First-principles data

When Cl_{O}-F_{i} in m-ZrO2 (charge 0, on the O site with 3 Zr at 2.05 to 2.16 Å, atom: Zr with 6 O at 2.05 to 2.34 Å, 1 F at 2.35 Å and 1 Cl at 2.90 Å, 2.2 Å from the defect) is calculated with r²SCAN, the ground-state q_Bader(Zr) is 2.66 e and the change in Zr Bader charge relative to the perfect crystal is 0.00 e.